Simulation summary

PBEsol ΔSCF on HSE06 geometries gives a Hf atom (bonded to 7 O at 2.04 to 2.36 Å; 5.4 Å into the amorphous HfO2 from the interface) in a stack of bilayer model 2 of a-HfO₂ on top of a-SiO₂ (remark: atoms' shifts narrowly missed their lab check; one small model of the interface; the frozen core made Hf's shifts 21% too large in test molecules) a hafnium 4f binding energy minus its average over the interior of the amorphous HfO₂ layer of 0.25 eV, an initial-state contribution to the Hf 4f core-level shift relative to the mean line inside the amorphous HfO₂ of 0.30 eV and a final-state contribution to the Hf 4f core-level shift relative to the mean line inside the amorphous HfO₂ of -0.05 eV.
PBEsol ΔSCF on r2SCAN geometries predicts that Al on Hf's site next to Al on Hf's site in monoclinic HfO2 (P21/c) (charge 0, atom: Hf with 6 O at 1.98 to 2.24 Å, 3.6 Å from the defect) (remark: such values missed their lab check, which had only other elements; the frozen core may make Hf's shifts 10 to 20% too large) has a Hf 4f core-level binding energy shift from the defect-free crystal of 0.07 eV.
r2SCAN ΔSCF gives a Hf atom (bonded to 7 O at 2.01 to 2.23 Å; 3.4 Å from the defect's centre; 3.7 Å into the monoclinic HfO2(010) from the electrode's outer plane) at La on Hf's site (3.0 Å into the monoclinic HfO2(010) from the electrode's outer plane) in a stack of m-phase HfO₂(010) film between TiN(001) contacts with 7.5 added oxygen atoms per square nanometer (remark: atoms' shifts narrowly missed their lab check; one small model of the interface; includes a wider rearrangement of the stack; the shift's zero is unsure by a few tenths of an eV; the frozen core made Hf's shifts 21% too large in test molecules) a ΔBE(Hf 4f) vs. the defect-free m-HfO₂(010) mean at 3–5.5 Å from the metal of -0.82 eV.
PBEsol ΔSCF on HSE06 geometries gives a Hf atom (bonded to 6 O at 2.04 to 2.30 Å; 0.9 Å into the orthorhombic Hf0.5Zr0.5O2 from the interface) in a stack of o-Hf₀.₅Zr₀.₅O₂(100) on a-SiO₂ (remark: atoms' shifts narrowly missed their lab check; one small model of the interface; the alloy is an ordered stand-in; the frozen core made Hf's shifts 21% too large in test molecules) a Hf 4f core-electron binding-energy shift ΔEb against the site-averaged value inside orthorhombic Hf₀.₅Zr₀.₅O₂ of 0.54 eV, an initial-state part of the Hf 4f shift (relative to the mean line inside the orthorhombic Hf0.5Zr0.5O2) of 0.37 eV and a final-state (screening) part of the Hf 4f shift (relative to the mean line inside the orthorhombic Hf0.5Zr0.5O2) of 0.17 eV.
HSE06 ΔSCF on r2SCAN geometries gives the gallium-vacancy pair (Ga_Hf–V_O) in HfZrO₄ (Pc, no. 7) (polar orthorhombic phase, Hf and Zr in alternate (001) planes, charge +1, on the O site with 2 Hf at 2.04 to 2.14 Å and 1 Zr at 2.17 Å, atom: Hf with 6 O at 2.05 to 2.17 Å, 2.3 Å from the defect) (remark: such values missed their lab check, which had only other elements; the frozen core may make Hf's shifts 10 to 20% too large) a Hf 4f core-level binding energy shift from the defect-free crystal of 0.39 eV.
r2SCAN ΔSCF on HSE06 geometries gives a Hf atom (bonded to 6 O at 2.04 to 2.24 Å; 2.3 Å from the defect's centre; 3.7 Å into the amorphous HfO2 from the interface) at an O vacancy (charge +1; spin moment 1 μB; 4.1 Å into the amorphous HfO2 from the interface) in a stack of a-HfO₂/a-Al₂O₃ stack (remark: atoms' shifts narrowly missed their lab check; one small model of the interface; the mean of any spin-split line; includes a wider rearrangement of the stack; includes a move of the unpaired electrons, which photoemission may not show; the frozen core made Hf's shifts 21% too large in test molecules) a Hf 4f chemical shift from the average binding energy in the bulk-like region of the amorphous HfO₂ in the absence of the defect of -0.60 eV.